We ran r2SCAN on In₂Ga₃PSb₄(112̄0) surface (#160) (6.5 Å thick film) and found that its IP is 5.00 eV.